DFT results

Crystal, Case, Method, Remark, Energy relative to the bulk rutile (P42/mnm) phase [meV per cation], Energy of the crystal that it was cut from relative to the bulk rutile (P42/mnm) phase [meV per cation]
freestanding anatase (I41/amd) TiO2 (112) slab with 10 cation layers, bare, r²SCAN+rVV10, not checked against measurements; these methods wrongly put other TiO2 phases below rutile, 210.8, -4.3